HSE06 on r2SCAN geometries predicts that an O atom (bonded to 4 Zn; 2.57 Å from the defect) at an O vacancy holding two H (charge +2; as one H on metal and a hydroxyl; the missing O was bonded to 4 Zn; nearest metals Zn at 1.9 Å, Zn at 1.9 Å, Zn at 2.3 Å, Zn at 2.9 Å and Zn at 3.1 Å) in amorphous Ga-Zn oxide (Ga:Zn = 1:5) (remark: such values missed their lab check; a learned potential made the glass) has a ¹⁷O quadrupole coupling constant (C_Q) of 2.96 MHz. r2SCAN gives an O atom (bonded to 1 In, 2 Ga and 1 Zn; 2.94 Å from the defect) at interstitial H (charge +1; as a hydroxyl; nearest metals In at 2.6 Å, Ga at 2.6 Å, In at 2.7 Å, In at 3.1 Å and In at 3.2 Å) in amorphous In-Ga-Zn oxide (In:Ga:Zn = 2:1:3) (remark: such values missed their lab check; a learned potential made the glass; includes a lasting rearrangement of the glass) a ¹⁷O quadrupole coupling constant (C_Q) of 3.31 MHz and a quadrupole asymmetry parameter η of 0.62.